DFT results

Mn_Al substitutional defect at the Σ7 (321)[-111] symmetric tilt GB in RuAl (CsCl type), substituting on the most compressed Al site, one solute atom per 1.00 nm² by DFT-r2SCAN (remark: not checked against measurements) → energy change on moving the solute from a substitutional site in bulk RuAl to the segregation site 0.10 eV
Ti-for-Al substitution at the coincidence-site-lattice interface of RuAl(110) with O-terminated α-quartz SiO₂(0001), substituting on the most compressed Al site, one solute atom per 1.26 nm², matched at 10:6 surface cells, rotated by 0°, SiO2 strained by 1.1% and -1% by DFT-r2SCAN (remark: not checked against measurements; an idealized interface, with no sites tried inside the SiO2; the partner has distorted; may not be fully relaxed; the host has moments that may be an artifact; the interface was relaxed in a higher electronic state) → energy change on moving the solute from a substitutional site in bulk RuAl to the segregation site -0.29 eV
Ni-for-Ru substitution at the CSL interface of RuAl(110) and TiN(111) (N-terminated), one solute atom per 1.64 nm², matched at 13:21 surface cells, rotated by 11.3°, TiN strained by 1.7% and -1.2% by RPBE (remark: not checked against measurements; an idealized interface, with no sites tried inside the TiN) → energy change on moving the solute from a substitutional site in bulk RuAl to the most stable segregation site -0.39 eV